Simulation summary

Crystal & Symmetry & System & Method & E_vac − E_CBM [eV] \\
\hline
Bi₂KO₄Rb & C2 & (100) surface plane, film thickness 16.3 Å & PBEsol & 3.25 \\
zinc silicate & I4̄2m & (100) surface plane, film thickness 11.8 Å & SCAN & 5.24 \\
KLiSbTl & R3m & (112̄0) surface plane, film thickness 7.1 Å & LDA & 3.47 \\
AsBa₂HgSb & P2₁/m & (010) surface plane, film thickness 14.1 Å & r2SCAN & 2.87 \\